Calculations on V_Ge near the SiO2/Si0.5Ge0.5(001) interface with Si0.5Ge0.5 coherently strained to Si (6.4 Å from interface 1 on the Si0.5Ge0.5 side, at a site with 2 Ge and 2 Si nearest neighbours) with TASK (remark: one site in one model; one charge is only metastable; the defect moves or rebonds away from this site; the same calculation in HSE06 missed its lab check) yield a thermodynamic charge transition level ε(-3/-4) referenced to the Si0.5Ge0.5 valence band maximum of 1.22 eV.